hydroxylated monoclinic HfO2(-111) surface (2.3 terminal OH/nm², 2.3 bridging OH/nm²), Hf atom (in C9H17HfN2O3; bonded to 2 N and 5 C, and to 2 O of the surface) of the adsorbed product of the step O-Hf(C5H5)(NMe2)2* + O3 → O-Hf(C5H5)(NMe2)(NMeCH2-OOOH)* (earlier: HfCp(NMe2)3 binds at O-H and loses NMe2 as HNMe2), adsorbed at a surface density of 0.76 × 10¹⁴ per cm² by r2SCAN ΔSCF on r2SCAN+rVV10 geometries (remark: its lab check passed, but had no case like this; its calibration, in a metal, may not carry over; the product may have lower forms; less sure for a transition metal in a compound) → binding energy Eb of the hafnium 4f7/2 level with respect to the vacuum level of the surface without adsorbates (calibrated to one measured line) 21.21 eV
α-cristobalite SiO2(101) with 4.9 single silanols per nm², Hf atom (in C8H21HfN2; bonded to H and 2 N, and to 2 O of the surface) of the adsorbed product of the step O-Hf(NEt2)3* → O-HfH(NEt2)2* + EtN=CHMe (earlier: Hf(NEt2)4 binds at O-H and loses NEt2 as HNEt2), coverage 0.61 per nm² by HSE06 ΔSCF on r2SCAN+rVV10 geometries (remark: its lab check passed, but had no case like this; its calibration, in a metal, may not carry over; the product may have lower forms; less sure for a transition metal in a compound) → binding energy Eb of the hafnium 4f7/2 level with respect to the vacuum level of the surface without adsorbates (calibrated to one measured line) 20.85 eV